First-principles data

Q: What does GGA-PBEsol give for Cd_Cu in CuAuZr [P-6m2, No. 187] (1 out of 12)?
A: The density of states within about 0.4 eV of the Fermi energy is 0.573 states/eV per atom.

Task: estimate the vdW-DF-C09 result for RbCs3C4O4 [Amm2, No. 38] (remark: doubtful: it includes the strain energy of another functional's geometry).
Answer: excess enthalpy over a mechanical mixture of I4/mmm CsCO and I4/mmm RbCO 5.681 meV/atom

Q: What does r2SCAN meta-GGA give for Hf substituting for Ti (site 2 of 3) in ScTi5Co6 [C2/m] (1 in 10)?
A: The density of states within about 0.4 eV of the Fermi energy is 0.522 states/eV per atom, the degree of spin polarisation around EF is 60.34 % and the max. atomic spin moment ms is 1.393 μB.

Task: estimate the PBEsol0 result for AuBaSbTe3 [P2_1/m, No. 11].
Answer: theoretical largest energy gap near the Fermi level 1.166 eV and theoretical occupied-unoccupied gap 1.166 eV

Q: What does r2SCAN meta-GGA give for NiCa2 (100) [Cmcm, No. 63] (8.3 Å thin film)?
A: The mean distance to the closest neighbouring atom is 2.698 Å, the geometric slab thickness excluding atomic radii is 7.149 Å and the minimum distance between any two atoms is 2.145 Å.

Task: estimate the HSE06 hybrid DFT result for 2H-barium nickelate.
Answer: theoretical largest energy gap near the Fermi level 3.251 eV and theoretical occupied-unoccupied gap 3.251 eV

Task: estimate the SOGGA11 result for V_Pd^× (site 3 of 4) in Pd9MnCa2 [P4/mmm, No. 123] (24-atom host supercell).
Answer: density of states within about 0.4 eV of the Fermi energy 0.805 states/eV per atom, degree of spin polarisation around EF 0.69 %, net spin magnetic moment per cell 9.056 μB and max. atomic spin moment ms 3.862 μB

Q: What does SevenNet-0 (machine-learned potential) give for CdMn3Mg4S4Te4 [Cm, No. 8]?
A: The polycrystalline transverse sound velocity is 1.735 km s⁻¹ and the θD from elastic constants is 192.3 K.

Q: What does EV93 give for a sheet of SnGeS2Se2 [P21/m] (3 layers)?
A: The theoretical minimum vertical band gap is 0.761 eV.

Task: estimate the PET-MAD-S 1.6 (machine-learned potential) result for Ga2In6Te6SeS [P1, No. 1].
Answer: E_form -0.4 eV atom⁻¹

Task: estimate the HSE06 hybrid DFT result for Sc_Y (next to 2 P, 1 S and 3 Se) in Y8P3Se4S [R-3m, No. 166] (1 out of 16).
Answer: substitution energy 0.6 eV

Q: What does PET-OMat-S (machine-learned potential) give for ZnCd4SeSTe3 [Cm]?
A: The cell volume per atom is 31 Å^3/atom.